Simulation summary

[HSE06 on r²SCAN geometries] a-InGaZnO₄ (low density, 4.75 g/cc), O atom (bonded to 1 Ga and 3 Zn; 3.69 Å from the defect) at interstitial H (charge -1; as a hydroxyl; nearest metals Zn at 2.4 Å, Zn at 2.4 Å, Zn at 2.5 Å, Zn at 2.5 Å and Ga at 2.6 Å) (remark: such values missed their lab check; a learned potential made the glass; it may ionize in a larger cell; metals trap two of the electrons, and in HSE06 such forms are almost never as stable as charge +1): ¹⁷O QCC (C_Q) = 2.02 MHz